At the DFT (PBEsol) level, rhombohedral Fe$_{2}$Co$_{3}$Ni$_{2}$ (#160) shows a heat of formation of 0.04 eV/atom.

At the DFT-LDA level, rhombohedral MnTeS$_{2}$ (#166) (+1% biaxial strain in the (0001) plane) (remark: doubtful) shows a MAE (positive for easy axis) of -0.180 meV atom⁻¹.